Computed values

a-SiO2 (4.1 OH/nm²), 1,2,4-triazole adsorbed, 1.45 nm² supercell, gas pressure 10 Pa
functional: transition-state theory on ωB97M-V//r²SCAN+rVV10
remark: not checked against measurements; one patch of a glass that a learned potential made; the slab has a lower form
log10 θ_mol,eq (fractional, non-reactive) at 250 °C: -1.7